First-principles data

According to PBE, hexagonal NbRuN2Br2 (P-6m2, no. 187) has a magnetic moment of 0.59 μB per atom. At the r2SCAN level, monoclinic RuFeSe4 (P2/m, no. 10) shows a bulk modulus of 131 GPa.